Calculated properties

Crystal & Space group & Theory & G-modulus [GPa] & E [GPa] & Poisson's ratio ν & Calculated density [g/cm3] & Bulk modulus (K) [GPa] & A^U \\
\hline
Ba$_4$MgSb$_3$O$_{12}$ & Im$\bar{3}$m & DFT (r2SCAN) & 88.1 & 217 & 0.23 & 6.65 & 136 & 0.05 \\